Computed values

Within r2SCAN ΔSCF on HSE06 geometries, an In atom (bonded to 5 O at 2.15 to 2.32 Å and 1 N at 2.27 Å; bonded to the added N; 1.1 Å into the amorphous InGaZnO4 from the interface) at an O vacancy with added N (charge +1; 0.1 Å into the amorphous InGaZnO4 from the interface) in a stack of amorphous Al2O3 on amorphous InGaZnO4 (remark: atoms' shifts narrowly missed their lab check; one small model of the interface; includes a wider rearrangement of the stack) is found to have a XPS binding-energy shift of In 3d from the same atom's defect-free value of 0.14 eV.
An In atom (neighbours O at 2.02, 2.02, 2.13 and 2.17 Å; nearest metal Zn at 3.23 Å; 2.23 Å from the defect) at an O vacancy (charge +2; the missing O was bonded to 2 In and 2 Zn; nearest metals Zn at 2.1 Å, In at 2.2 Å, In at 2.4 Å, Zn at 3.1 Å and In at 3.8 Å) in amorphous In-Ga-Zn oxide (In:Ga:Zn = 3:1:1) was studied in r2SCAN ΔSCF (remark: not checked against measurements; a learned potential made the glass; without the cell's charged background, about 0.2 eV higher per unit of positive charge), where its In 3d XPS binding energy shift vs. the mean over In atoms in the defect-free film equals 0.80 eV.
Within r2SCAN ΔSCF, an In atom (with a share of the trapped electrons; neighbours O at 2.08, 2.09 and 2.10 Å; nearest metal Zn at 2.60 Å; 1.22 Å from the defect) at an O vacancy (charge 0; the missing O was bonded to 1 In and 2 Zn; nearest metals In at 1.2 Å, Zn at 1.8 Å, Zn at 1.8 Å, In at 3.4 Å and Zn at 3.5 Å) in indium zinc oxide (amorphous, 1 In per 1 Zn) (remark: not checked against measurements; a learned potential made the glass) is found to have an In 3d XPS binding energy shift vs. the mean over In atoms in the defect-free film of -0.20 eV.
The (Sn(In)–O(P)) defect complex in indium phosphide (charge 0, atom: In with 1 O at 2.17 Å and 3 P at 2.55 to 2.59 Å, 2.2 Å from the defect) was studied in r2SCAN ΔSCF (remark: such values missed their lab check, which had only other elements; one k-point can split like atoms by about 0.3 eV), where its In 3d core-level shift relative to the perfect crystal equals 0.18 eV, its initial-state contribution to the In 3d core-level shift relative to the perfect crystal equals 0.06 eV and its final-state relaxation contribution to the In 3d BE shift from the perfect-lattice value equals 0.12 eV.
An In atom (with a share of the trapped electrons; neighbours O at 2.08, 2.15, 2.32, 2.33 and 2.47 Å; nearest metal In at 3.04 Å; 1.84 Å from the defect) at an O vacancy with one H 2.3 Å away (charge -1; as H on metal; the missing O was bonded to 2 In and 1 Zn; the metals nearest to the vacant site are In at 1.6 Å, In at 1.8 Å, Zn at 2.3 Å, Zn at 2.8 Å and Zn at 3.3 Å) in amorphous InGaZnO_x (In/Ga/Zn molar ratio 2/1/2) was studied in HSE06 ΔSCF on r2SCAN geometries (remark: not checked against measurements; a learned potential made the glass; metals trap two of the electrons, and in HSE06 such forms are almost never as stable as charge +1; without the cell's charged background, about 0.2 eV higher per unit of positive charge), where its In 3d XPS binding energy shift vs. the mean over In atoms in the defect-free film equals -0.41 eV.
An In atom (neighbours O at 2.08, 2.11, 2.17, 2.28, 2.31 and 2.44 Å; nearest metal Zn at 3.14 Å) in amorphous InGaZnO_x (In/Ga/Zn molar ratio 1/4/1) (melt-quench model no. 7, without defects) was studied in LAK ΔSCF on r2SCAN geometries (remark: not checked against measurements; a learned potential made the glass), where its In 3d XPS binding energy shift vs. the mean over In atoms in the defect-free film equals 0.10 eV.
An In atom (neighbours O at 2.07, 2.11, 2.27 and 2.38 Å; H at 1.78 Å; nearest metal Ga at 3.28 Å; 1.65 Å from the defect) at an O vacancy holding one H (charge -1; as H on metal; the missing O was bonded to 2 In and 1 Ga; nearest metals In at 1.6 Å, Ga at 2.4 Å, In at 2.4 Å, Ga at 2.8 Å and Zn at 3.1 Å) in amorphous InGaZnO_x (In/Ga/Zn molar ratio 2/3/1) was studied in r2SCAN ΔSCF (remark: not checked against measurements; a learned potential made the glass; metals trap two of the electrons, and in HSE06 such forms are almost never as stable as charge +1; without the cell's charged background, about 0.2 eV higher per unit of positive charge), where its In 3d XPS binding energy shift vs. the mean over In atoms in the defect-free film equals -0.22 eV.
An In atom (with a share of the trapped electrons; neighbours O at 2.13, 2.29, 2.34, 2.56 and 2.57 Å; nearest metal Zn at 2.61 Å; 2.85 Å from the defect) at interstitial H (charge -1; as a hydroxyl; nearest metals Zn at 2.5 Å, Zn at 2.6 Å, Zn at 2.6 Å, Ga at 2.7 Å and In at 2.7 Å) in amorphous In-Ga-Zn oxide (In:Ga:Zn = 2:1:3) was studied in HSE06 ΔSCF on r2SCAN geometries (remark: not checked against measurements; a learned potential made the glass; it may ionize in a larger cell; metals trap two of the electrons, and in HSE06 such forms are almost never as stable as charge +1; without the cell's charged background, about 0.2 eV higher per unit of positive charge), where its In 3d XPS binding energy shift vs. the mean over In atoms in the defect-free film equals -0.65 eV.
Within HSE06 ΔSCF, an In atom (bonded to 3 O at 2.08 to 2.16 Å and 1 N at 2.16 Å; bonded to the added N; 6.0 Å into the amorphous InGa3Zn2O8 from the other interface) at an O vacancy with added N (charge -1; 6.2 Å into the amorphous InGa3Zn2O8 from the interface) in a stack of amorphous HfO2 on amorphous InGa3Zn2O8 (remark: atoms' shifts narrowly missed their lab check; one small model of the interface; includes a wider rearrangement of the stack) is found to have a XPS binding-energy shift of In 3d from the same atom's defect-free value of -0.29 eV.
Within HSE06 ΔSCF on r2SCAN geometries, an In atom (with a share of the trapped electrons; neighbours O at 2.11, 2.15, 2.15, 2.26 and 2.47 Å; nearest metal Ga at 3.06 Å; 2.13 Å from the defect) at an O vacancy (charge 0; the missing O was bonded to 3 In and 1 Ga; nearest metals Ga at 1.6 Å, In at 2.1 Å, In at 2.3 Å, In at 2.6 Å and In at 3.2 Å) in indium gallium oxide (amorphous, 1 In per 1 Ga) (remark: not checked against measurements; a learned potential made the glass) is found to have an In 3d XPS binding energy shift vs. the mean over In atoms in the defect-free film of -0.38 eV.
Within LAK ΔSCF on r2SCAN geometries, an In atom (with a share of the trapped electrons; neighbours O at 2.21, 2.24, 2.31 and 2.33 Å; nearest metal In at 3.16 Å; 3.2 Å from the defect) at interstitial H (charge -1; as a hydroxyl; nearest metals Zn at 2.2 Å, Zn at 2.4 Å, Zn at 2.5 Å, Zn at 2.5 Å and Zn at 2.6 Å) in amorphous In-Zn oxide (In:Zn = 1:2) (remark: not checked against measurements; a learned potential made the glass; it may ionize in a larger cell; metals trap two of the electrons, and in HSE06 such forms are almost never as stable as charge +1; includes a lasting rearrangement of the glass; without the cell's charged background, about 0.2 eV higher per unit of positive charge) is found to have an In 3d XPS binding energy shift vs. the mean over In atoms in the defect-free film of -0.62 eV.
Within r2SCAN ΔSCF, an In atom (neighbours O at 2.10, 2.10, 2.21, 2.27 and 2.50 Å; H at 1.84 Å; nearest metal Ga at 3.10 Å; 1.84 Å from the defect) at interstitial H (charge -1; as H on metal; nearest metals In at 1.8 Å, In at 2.3 Å, Ga at 2.4 Å, Ga at 2.6 Å and Ga at 2.9 Å) in indium gallium oxide (amorphous, 3 In per 1 Ga) (remark: not checked against measurements; a learned potential made the glass; it may ionize in a larger cell; usually not the lowest form at this charge; without the cell's charged background, about 0.2 eV higher per unit of positive charge) is found to have an In 3d XPS binding energy shift vs. the mean over In atoms in the defect-free film of -0.61 eV.
Within r2SCAN ΔSCF, an In atom (neighbours O at 2.09, 2.10, 2.14, 2.18, 2.26 and 2.36 Å; nearest metal Ga at 2.92 Å) in indium gallium oxide (amorphous, 1 In per 2 Ga) (melt-quench model no. 8, without defects) (remark: not checked against measurements; a learned potential made the glass) is found to have an In 3d XPS binding energy shift vs. the mean over In atoms in the defect-free film of -0.30 eV.
The metal atom (of those within 4 Å) whose 1s level changes most at interstitial H (charge +1) in amorphous InGaZnO_x (In/Ga/Zn molar ratio 5/1/3) was studied in LAK ΔSCF on r2SCAN geometries (remark: not checked against measurements; a learned potential made the glass; without the cell's charged background, about 0.2 eV higher per unit of positive charge; some sites aren't minima in HSE06; some sites include a lasting rearrangement of the glass), where its In 3d XPS binding-energy shift from the element's average in the defect-free film (mean over 14 In-occupied sites) equals 0.24 eV, its lowest shift in In 3d core-electron binding energy (ΔCEBE) among 14 indium sites, measured from the indium mean in the defect-free film equals -0.19 eV, its E_b(In 3d, highest of 14 In sites) − E_b(In 3d, defect-free film mean) equals 0.84 eV, its In 3d core-level shift (CLS) averaged over the 9 sites with 5 O as bonded neighbours and referenced to the mean In binding energy in the defect-free film equals 0.28 eV, its In 3d core-level shift (CLS) averaged over the 5 sites with 6 O as bonded neighbours and referenced to the mean In binding energy in the defect-free film equals 0.18 eV and its Zn 2p XPS binding-energy shift from the element's average in the defect-free film (mean over 8 Zn-occupied sites) equals 0.15 eV.
Within HSE06 ΔSCF, an added In atom (bonded to 5 O at 2.00 to 2.30 Å; 0.6 Å into the amorphous HfO2 from the interface) at In on Hf's site (charge -1; 0.6 Å into the amorphous HfO2 from the interface) in a stack of amorphous HfO2 on amorphous InGaZn4O7 (remark: atoms' shifts narrowly missed their lab check; one small model of the interface; includes this model's interface dipole) is found to have an In 3d CLS vs. mean BE inside defect-free a-InGaZn₄O₇ of -0.80 eV.
The (In(Zn)–Al(Zn)) defect complex in zinc selenide (charge 0, atom: In with 4 Se at 2.67 to 3.35 Å, 1 Al at 2.76 Å and 2 Zn at 3.23 Å, part of the defect) was studied in PBEsol ΔSCF on r2SCAN geometries (remark: such values missed their lab check, which had only other elements), where its In 3d BE shift referenced to the indium-on-zinc defect with charge +1 equals -1.43 eV.
An In atom (neighbours O at 2.07, 2.11, 2.20, 2.23 and 2.36 Å; H at 1.79 Å; nearest metal Ga at 2.92 Å; 1.79 Å from the defect) at interstitial H (charge -1; as H on metal; nearest metals In at 1.8 Å, Ga at 2.0 Å, Zn at 2.0 Å, Ga at 2.8 Å and Ga at 3.1 Å) in amorphous InGaZnO_x (In/Ga/Zn molar ratio 3/2/1) was studied in HSE06 ΔSCF on r2SCAN geometries (remark: not checked against measurements; a learned potential made the glass; usually not the lowest form at this charge; without the cell's charged background, about 0.2 eV higher per unit of positive charge), where its In 3d XPS binding energy shift vs. the mean over In atoms in the defect-free film equals 0.04 eV.
Within r2SCAN ΔSCF, In on Ga's site next to Si on Ga's site in beta-Ga2O3 (C2/m) (charge +1, on the Ga site with 6 O at 1.94 to 2.07 Å and the Ga site with 4 O at 1.84 to 1.87 Å, atom: In with 6 O at 2.08 to 2.19 Å, part of the defect) (remark: such values missed their lab check, which had only other elements) is found to have an In 3d BE shift referenced to the indium-on-gallium defect with charge 0 of 0.50 eV, an initial-state component of the In 3d XPS chemical shift, referenced to indium substituting for gallium in the 0 charge state of 0.49 eV and a final-state contribution to the In 3d core-level shift relative to In on the Ga site in charge state 0 of 0.01 eV.
Within LAK ΔSCF on r2SCAN geometries, an In atom (with a share of the trapped electrons; neighbours O at 2.09, 2.25 and 2.32 Å; H at 2.21 Å; nearest metal In at 2.88 Å; 1.92 Å from the defect) at an O vacancy with one H 2.5 Å away (charge -1; as H on metal; the missing O was bonded to 3 In; the metals nearest to the vacant site are In at 1.9 Å, In at 2.2 Å, In at 2.4 Å, In at 2.5 Å and Ga at 3.6 Å) in amorphous In-Ga-Zn oxide (In:Ga:Zn = 5:1:6) (remark: not checked against measurements; a learned potential made the glass; it may ionize in a larger cell; metals trap two of the electrons, and in HSE06 such forms are almost never as stable as charge +1; includes a lasting rearrangement of the glass; without the cell's charged background, about 0.2 eV higher per unit of positive charge) is found to have an In 3d XPS binding energy shift vs. the mean over In atoms in the defect-free film of -0.11 eV.
An In atom (with a share of the trapped electrons; neighbours O at 2.15, 2.15, 2.22, 2.23 and 2.50 Å; nearest metal In at 2.98 Å; 2.0 Å from the defect) at an O vacancy with one H 4.1 Å away (charge -1; as H on metal; the missing O was bonded to 2 Ga and 1 Zn; the metals nearest to the vacant site are In at 2.0 Å, In at 2.1 Å, In at 2.4 Å, Ga at 2.8 Å and Ga at 3.5 Å) in glassy InGaZnO₄ was studied in r2SCAN ΔSCF (remark: not checked against measurements; a learned potential made the glass; it may ionize in a larger cell; metals trap two of the electrons, and in HSE06 such forms are almost never as stable as charge +1; without the cell's charged background, about 0.2 eV higher per unit of positive charge), where its In 3d XPS binding energy shift vs. the mean over In atoms in the defect-free film equals -0.43 eV.
An In atom (with a share of the trapped electrons; neighbours O at 2.07, 2.15, 2.23 and 2.28 Å; nearest metal In at 2.83 Å; 3.31 Å from the defect) at interstitial H (charge -1; as a hydroxyl; nearest metals In at 2.6 Å, In at 3.0 Å, In at 3.0 Å, In at 3.3 Å and In at 3.3 Å) in indium zinc oxide (amorphous, 5 In per 1 Zn) was studied in HSE06 ΔSCF on r2SCAN geometries (remark: not checked against measurements; a learned potential made the glass; the structure isn't a minimum in HSE06; it may ionize in a larger cell; metals trap two of the electrons, and in HSE06 such forms are almost never as stable as charge +1; includes a lasting rearrangement of the glass; without the cell's charged background, about 0.2 eV higher per unit of positive charge), where its In 3d XPS binding energy shift vs. the mean over In atoms in the defect-free film equals -0.31 eV.
An In atom (neighbours O at 2.05, 2.16, 2.16, 2.19 and 2.25 Å; nearest metal In at 3.02 Å; 2.42 Å from the defect) at an O vacancy (charge +2; the missing O was bonded to 2 In and 2 Zn; nearest metals Zn at 2.0 Å, In at 2.2 Å, Zn at 2.3 Å, In at 2.4 Å and In at 3.6 Å) in amorphous In-Zn oxide (In:Zn = 2:1) was studied in LAK ΔSCF on r2SCAN geometries (remark: not checked against measurements; a learned potential made the glass; includes a lasting rearrangement of the glass; without the cell's charged background, about 0.2 eV higher per unit of positive charge), where its In 3d XPS binding energy shift vs. the mean over In atoms in the defect-free film equals 0.47 eV.
An In atom (neighbours O at 2.11, 2.16, 2.18 and 2.22 Å; H at 1.76 Å; nearest metal In at 3.09 Å; 1.76 Å from the defect) at an O vacancy with one H 2.3 Å away (charge -1; as H on metal; the missing O was bonded to 3 In; the metals nearest to the vacant site are In at 1.5 Å, In at 1.9 Å, In at 2.3 Å, In at 3.1 Å and In at 3.5 Å) in amorphous InGaZnO_x (In/Ga/Zn molar ratio 10/1/1) was studied in HSE06 ΔSCF on r2SCAN geometries (remark: not checked against measurements; a learned potential made the glass; it may ionize in a larger cell; metals trap two of the electrons, and in HSE06 such forms are almost never as stable as charge +1; without the cell's charged background, about 0.2 eV higher per unit of positive charge), where its In 3d XPS binding energy shift vs. the mean over In atoms in the defect-free film equals -0.21 eV.
Within HSE06 ΔSCF on r2SCAN geometries, an In atom (with a share of the trapped electrons; neighbours O at 2.09, 2.13 and 2.16 Å; nearest metal In at 2.85 Å; 2.69 Å from the defect) at interstitial H (charge -1; as a hydroxyl; nearest metals Ga at 2.4 Å, In at 2.7 Å, In at 2.7 Å, In at 2.9 Å and In at 3.1 Å) in amorphous InGaZnO_x (In/Ga/Zn molar ratio 4/1/1) (remark: not checked against measurements; a learned potential made the glass; metals trap two of the electrons, and in HSE06 such forms are almost never as stable as charge +1; includes a lasting rearrangement of the glass; without the cell's charged background, about 0.2 eV higher per unit of positive charge) is found to have an In 3d XPS binding energy shift vs. the mean over In atoms in the defect-free film of 0.64 eV.
Within HSE06 ΔSCF on r2SCAN geometries, In on Ga's site next to Mg on Ga's site in wurtzite GaN (P63mc) (charge -1, atom: In with 4 N at 2.08 to 2.13 Å, part of the defect) (remark: such values missed their lab check, which had only other elements) is found to have an In 3d BE shift referenced to the indium-on-gallium defect with charge 0 of -0.48 eV.
The (Zn(Ga)–Te(As)) defect complex in CuAu-type In₀.₅Ga₀.₅As (In and Ga in alternate (001) planes (the real alloy is mostly random), charge 0, atom: In with 3 As at 2.60 to 2.61 Å and 1 Te at 2.83 Å, 2.8 Å from the defect) was studied in HSE06 ΔSCF on r2SCAN geometries (remark: such values missed their lab check, which had only other elements; one k-point can split like atoms by about 0.3 eV), where its In 3d core-level shift relative to the perfect crystal equals 0.21 eV.
Within HSE06 ΔSCF on r2SCAN geometries, an In atom (with a share of the trapped electrons; neighbours O at 2.13, 2.17, 2.24 and 2.40 Å; nearest metal Ga at 2.99 Å; 4.08 Å from the defect) at interstitial H (charge -1; as a hydroxyl; nearest metals In at 2.4 Å, In at 2.5 Å, In at 2.5 Å, In at 2.9 Å and Ga at 3.2 Å) in indium gallium oxide (amorphous, 2 In per 1 Ga) (remark: not checked against measurements; a learned potential made the glass; it may ionize in a larger cell; metals trap two of the electrons, and in HSE06 such forms are almost never as stable as charge +1; includes a lasting rearrangement of the glass; without the cell's charged background, about 0.2 eV higher per unit of positive charge) is found to have an In 3d XPS binding energy shift vs. the mean over In atoms in the defect-free film of -0.99 eV.
Within r2SCAN ΔSCF, an In atom (neighbours O at 2.14, 2.15, 2.16, 2.18 and 2.34 Å; H at 1.96 Å; nearest metal In at 3.25 Å; 1.96 Å from the defect) at an O vacancy holding two H (charge +2; as one H on metal and a hydroxyl; the missing O was bonded to 4 In; nearest metals In at 2.1 Å, In at 2.1 Å, In at 2.4 Å, In at 2.6 Å and In at 3.5 Å) in glassy In₂O₃ (remark: not checked against measurements; a learned potential made the glass; without the cell's charged background, about 0.2 eV higher per unit of positive charge) is found to have an In 3d XPS binding energy shift vs. the mean over In atoms in the defect-free film of 0.29 eV.
Within r2SCAN ΔSCF, the (N(Ge)–In(Ge)) defect complex in germanium (at the measured lattice, charge 0, atom: In with 1 N at 2.34 Å and 3 Ge at 2.60 to 2.61 Å, part of the defect) (remark: such values missed their lab check, which had only other elements; one k-point can split like atoms by about 0.3 eV) is found to have an In 3d BE shift referenced to the indium-on-germanium defect with charge -1 of 0.79 eV, an initial-state component of the In 3d XPS chemical shift, referenced to indium substituting for germanium in the -1 charge state of 0.64 eV and a final-state contribution to the In 3d core-level shift relative to In on the Ge site in charge state -1 of 0.15 eV.
Within r2SCAN ΔSCF on HSE06 geometries, an In atom (bonded to 3 O at 2.03 to 2.18 Å and 1 In at 2.75 Å; 2.9 Å from the defect's centre; 1.1 Å into the amorphous InGaZnO4 from the interface) at an O vacancy with added H (charge +1; 1.3 Å into the amorphous SiO2 from the interface) in a stack of amorphous SiO2 on amorphous InGaZnO4 (remark: atoms' shifts narrowly missed their lab check; one small model of the interface; includes a wider rearrangement of the stack; atoms move off their sites; the passivant doesn't stay bonded at the defect; a lower structure may be missing) is found to have a XPS binding-energy shift of In 3d from the same atom's defect-free value of -0.22 eV.
An In atom (with a share of the trapped electrons; neighbours O at 2.09, 2.23, 2.23 and 2.42 Å; nearest metal Zn at 2.74 Å; 4.04 Å from the defect) at interstitial H (charge -1; as a hydroxyl; nearest metals Zn at 2.2 Å, In at 2.4 Å, Zn at 2.4 Å, Zn at 2.7 Å and Zn at 3.0 Å) in amorphous InGaZnO_x (In/Ga/Zn molar ratio 1/1/2) was studied in r2SCAN ΔSCF (remark: not checked against measurements; a learned potential made the glass; it may ionize in a larger cell; metals trap two of the electrons, and in HSE06 such forms are almost never as stable as charge +1; without the cell's charged background, about 0.2 eV higher per unit of positive charge), where its In 3d XPS binding energy shift vs. the mean over In atoms in the defect-free film equals -0.66 eV.
Within HSE06 ΔSCF on r2SCAN geometries, an In atom (with a share of the trapped electrons; neighbours O at 2.12, 2.17, 2.29 and 2.48 Å; nearest metal Ga at 2.58 Å; 2.09 Å from the defect) at an O vacancy holding one H (charge -1; as H on metal; the missing O was bonded to 1 In and 2 Ga; nearest metals Ga at 1.8 Å, In at 2.1 Å, Ga at 2.1 Å, Ga at 3.4 Å and Ga at 3.6 Å) in indium gallium oxide (amorphous, 1 In per 5 Ga) (remark: not checked against measurements; a learned potential made the glass; metals trap two of the electrons, and in HSE06 such forms are almost never as stable as charge +1; without the cell's charged background, about 0.2 eV higher per unit of positive charge) is found to have an In 3d XPS binding energy shift vs. the mean over In atoms in the defect-free film of -1.00 eV.